DFT results

At the ωB97M-V//ωB97X-D3(BJ) level, gaseous SiCl3(hmds) (name: (bis(trimethylsilyl)amino)trichlorosilane) shows a weight of N-centered 2p orbitals in the vertical-ionization hole orbital of 55 %, a weight of C-centered 2p orbitals in the vertical-ionization hole orbital of 27 %, a weight of Cl-centered 3p orbitals in the vertical-ionization hole orbital of 7 % and a root-mean-square radius of the orbital emptied on vertical ionisation of 2.2 Å.